DFT results

Compound & Method & Remark & Result \\
\hline
Ru5Si3(010) [Pbam]/CuSe2(001) [Pnnm] stack & r²SCAN+rVV10 & - & work of separation W_sep 2.18 J/m^2; minimum distance across the interface d_min 2.30 Å; work function difference (Ru5Si3 minus CuSe2) -0.677 eV \\
Bi2GeO5(100) [Cmc21]/Ta3N5(110) [Cmcm] stack & r²SCAN+rVV10 & - & work of separation W_sep 1.78 J/m^2; minimum distance across the interface d_min 2.03 Å; interfacial dipole energy -1.80 eV \\
SrTl(110) [Pm-3m]/Sr2ZnN2(001) [I4/mmm] stack & r²SCAN+rVV10 & this method failed a lab check: work of separation & work of separation W_sep 0.851 J/m^2 \\
Pm-3m Ti3InN(110) on P4/nmm HfSiS(001) & r²SCAN+rVV10 & - & work of separation W_sep 2.34 J/m^2; minimum distance across the interface d_min 2.34 Å; work function difference (Ti3InN minus HfSiS) -1.27 eV \\